First-principles data

At the r²SCAN+rVV10//rev-vdW-DF2 level, the reaction AlCl2* → AlCl* + Cl* on Mo(321) (remark: the same calculation in rev-vdW-DF2 missed its lab check) shows an activation barrier from the adsorbed reactant of 0.10 eV. According to r²SCAN+rVV10, BuSH adsorbed on bare CoSi2(111), ending in a Si-Co-Si trilayer (coverage 0.91 × 10¹⁴ cm⁻², molecular state) has a shortest bond from adsorbate S to surface Co of 2.25 Å, a largest change in S-C bond length on adsorption of 0.033 Å and a largest change in S-H bond length on adsorption of 0.014 Å.